Simulation summary

Crystal & Case & Theory & Remark & ion-clamped dielectric constant perpendicular to c & High-frequency dielectric constant parallel to the c axis \\
\hline
wurtzite AlN alloyed with Er at 50% of the cation sites & 0 GPa, Al24Er24N48 quasirandom supercell, single configuration & DFT-LDA & the same calculation in r2SCAN+rVV10 missed its lab check & 5.94 & 6.16 \\
wurtzite AlN with B on 8.33% of the cation sites, with the dopants filling adjacent basal planes in turn & stress-free, Al44B4N48 cell & HSE & the same calculation in r2SCAN+rVV10 missed its lab check & 4.21 & 4.36 \\
wurtzite Ga0.75Sc0.25N alloyed with Lu at 2.08% of the cation sites & 0 GPa, Ga35Sc12LuN48 quasirandom supercell, single configuration & GGA-PBEsol & the same calculation in r2SCAN+rVV10 missed its lab check & 6.19 & 6.37 \\
nonstoichiometric wurtzite-type ZnO in which 2.08% of the oxygen positions are left empty and uncompensated & supercell of Zn48O47, σ_ij = 0 for all components & r²SCAN & the same calculation in r2SCAN+rVV10 missed its lab check & 4.38 & 4.46 \\
wurtzite Al0.67Sc0.33N alloyed with Y at 12.5% of the cation sites & 0 GPa, Al26Sc16Y6N48 quasirandom supercell, single configuration & GGA-PBEsol & the same calculation in r2SCAN+rVV10 missed its lab check & 5.79 & 6.09 \\
wurtzite-type GaN with scandium on 33.3% of the cation sites, segregated to every second (0001) plane & supercell of Ga32Sc16N48, σ_ij = 0 for all components & GGA-PBEsol & the same calculation in r2SCAN+rVV10 missed its lab check & 6.38 & 6.37 \\
wurtzite AlN alloyed with Zn and V at 16.7% and 8.33% of the cation sites, respectively & 0 GPa, Al36Zn8V4N48 quasirandom supercell, single configuration & r²SCAN & the same calculation in r2SCAN+rVV10 missed its lab check; the gap is narrow, which makes responses unsure & 5.20 & 5.56 \\
wurtzite AlN alloyed with Ca and Ta at 25% and 12.5% of the cation sites, respectively & 0 GPa, Al30Ca12Ta6N48 quasirandom supercell, single configuration & HSE & the same calculation in r2SCAN+rVV10 missed its lab check & 4.80 & 4.97 \\
wurtzite ZnO alloyed with Be at 41.7% of the cation sites & 0 GPa, Zn28Be20O48 quasirandom supercell, single configuration & r2SCAN+rVV10 & this method missed its lab check & 3.64 & 3.73 \\
wurtzite GaN alloyed with Li and Nb at 16.7% and 16.7% of the cation sites, respectively & 0 GPa, Ga32Li8Nb8N48 quasirandom supercell, single configuration & r2SCAN+rVV10 & this method missed its lab check; the gap is narrow, which makes responses unsure & 6.77 & 7.27 \\
wurtzite GaN alloyed with In at 8.33% of the cation sites & (0001) film, ε_xx = ε_yy = +3%, single SQS cell (Ga44In4N48) & GGA-PBEsol & the same calculation in r2SCAN+rVV10 missed its lab check & 6.43 & 6.41 \\
wurtzite AlN alloyed with Ca and Sn at 4.17% and 4.17% of the cation sites, respectively & 0 GPa, Al44Ca2Sn2N48 quasirandom supercell, single configuration & HSE & the same calculation in r2SCAN+rVV10 missed its lab check & 4.27 & 4.44 \\
wurtzite GaN alloyed with Lu at 16.7% of the cation sites & (0001) film, ε_xx = ε_yy = +3%, single SQS cell (Ga40Lu8N48) & r²SCAN & the same calculation in r2SCAN+rVV10 missed its lab check & 5.85 & 5.86 \\
wurtzite Ga0.75Sc0.25N alloyed with La at 4.17% of the cation sites & 0 GPa, Ga34Sc12La2N48 quasirandom supercell, single configuration & r2SCAN+rVV10 & this method missed its lab check & 5.89 & 5.98 \\
wurtzite AlN alloyed with Be and Si at 4.17% and 4.17% of the cation sites, respectively & 0 GPa, Al44Be2Si2N48 quasirandom supercell, single configuration & GGA-PBEsol & the same calculation in r2SCAN+rVV10 missed its lab check & 4.56 & 4.79 \\
wurtzite GaN with Zn on 8.33% of the cation sites and Zr on 8.33% of the cation sites & stress-free, one quasi-random Ga40Zn4Zr4N48 cell & HSE & the same calculation in r2SCAN+rVV10 missed its lab check & 5.36 & 5.55 \\
wurtzite GaN alloyed with Sc at 16.7% of the cation sites & (0001) film, ε_xx = ε_yy = -1%, single SQS cell (Ga40Sc8N48) & r²SCAN & the same calculation in r2SCAN+rVV10 missed its lab check & 5.52 & 5.73 \\
wurtzite AlN alloyed with Sr and Sn at 8.33% and 8.33% of the cation sites, respectively & 0 GPa, Al40Sr4Sn4N48 quasirandom supercell, single configuration & HSE & the same calculation in r2SCAN+rVV10 missed its lab check & 4.51 & 4.67 \\
wurtzite GaN alloyed with Mg and Ge at 16.7% and 16.7% of the cation sites, respectively & 0 GPa, Ga32Mg8Ge8N48 quasirandom supercell, single configuration & GGA-PBEsol & the same calculation in r2SCAN+rVV10 missed its lab check & 5.81 & 6.02 \\
wurtzite AlN alloyed with Mg and Ti at 16.7% and 16.7% of the cation sites, respectively & (0001) film, ε_xx = ε_yy = -3%, single SQS cell (Al32Mg8Ti8N48) & r²SCAN & the same calculation in r2SCAN+rVV10 missed its lab check & 4.91 & 5.19 \\
wurtzite GaN alloyed with Ca and Ta at 4.17% and 2.08% of the cation sites, respectively & 0 GPa, Ga45Ca2TaN48 quasirandom supercell, single configuration & r²SCAN & the same calculation in r2SCAN+rVV10 missed its lab check & 5.50 & 5.67 \\
wurtzite AlN with Nd on 25% of the cation sites & stress-free, one quasi-random Al36Nd12N48 cell & r2SCAN+rVV10 & this method missed its lab check & 5.44 & 5.46 \\
wurtzite AlN with Mg on 12.5% of the cation sites and compensating vacancies on 4.17% of the N sites & 0 GPa, Al42Mg6N46 quasirandom supercell, single configuration & HSE & the same calculation in r2SCAN+rVV10 missed its lab check & 4.23 & 4.44 \\
Ca/O co-substituted wurtzite AlN (8.33% of cation sites Ca, 8.33% of anion sites O) & 0 GPa, Al44Ca4N44O4 quasirandom supercell, single configuration & DFT-LDA & the same calculation in r2SCAN+rVV10 missed its lab check & 4.48 & 4.68 \\
wurtzite ZnO alloyed with Li and In at 4.17% and 4.17% of the cation sites, respectively & 0 GPa, Zn44Li2In2O48 quasirandom supercell, single configuration & r2SCAN+rVV10 & this method missed its lab check & 4.40 & 4.46 \\
wurtzite Al0.75Sc0.25N with Si on 6.25% of the cation sites and compensating vacancies on 2.08% of the cation sites & (0001) film at +3% biaxial strain, one quasi-random Al32Sc12Si3N48 cell & GGA-PBEsol & the same calculation in r2SCAN+rVV10 missed its lab check & 5.30 & 5.63 \\
wurtzite Al0.75Sc0.25N co-doped with 4.17% C and 4.17% O on the anion sublattice & 0 GPa, Al36Sc12C2N44O2 quasirandom supercell, single configuration & GGA-PBEsol & the same calculation in r2SCAN+rVV10 missed its lab check & 5.26 & 5.72 \\
wurtzite AlN with Li on 4.17% of the cation sites and Ta on 4.17% of the cation sites & stress-free, one quasi-random Al44Li2Ta2N48 cell & HSE & the same calculation in r2SCAN+rVV10 missed its lab check & 4.29 & 4.52 \\
wurtzite GaN alloyed with Be and Ti at 16.7% and 16.7% of the cation sites, respectively & 0 GPa, Ga32Be8Ti8N48 quasirandom supercell, single configuration & r²SCAN & the same calculation in r2SCAN+rVV10 missed its lab check & 5.93 & 6.19 \\
wz-ZnO & (0001) film, biaxial in-plane strain of -2% & DFT-LDA & the same calculation in r2SCAN+rVV10 missed its lab check & 5.04 & 5.21 \\
wurtzite AlN with Zn on 16.7% of the cation sites and Zr on 16.7% of the cation sites & stress-free, one quasi-random Al32Zn8Zr8N48 cell & r2SCAN+rVV10 & this method missed its lab check & 5.24 & 5.43 \\
wurtzite GaN alloyed with Mg and Hf at 4.17% and 4.17% of the cation sites, respectively & 0 GPa, Ga44Mg2Hf2N48 quasirandom supercell, single configuration & r2SCAN+rVV10 & this method missed its lab check & 5.42 & 5.60 \\